| Crystal | Space group | System | Method | Result | measured |
|---|---|---|---|---|---|
| orthorhombic Ti3MoN2 | Imm2, No. 44 | uniaxially strained by -1.5% along [001] | revTPSS | calculated VBM–CBM gap 0.00 eV | - |
| face-centered cubic Pd | - | - | SCAN | near-Fermi-level density of states (DOS, window half-width ≈ 0.2 eV) 2.017 states/eV per atom; Fermi velocity averaged over the Fermi surface 3.011 10⁵ m/s; VRH shear modulus G 42.21 GPa; isotropic Young's modulus in the Voigt–Reuss–Hill (VRH) scheme 118.2 GPa; elastic stiffness coefficient c11 227.7 GPa; elastic stiffness coefficient c12 183.4 GPa | shear modulus 43.6 GPa (fcc), Young's modulus 123 GPa (fcc), C11 222.13 GPa (single crystal, 293 K, ultrasonic), C12 176.1 GPa (fcc, 0 K) |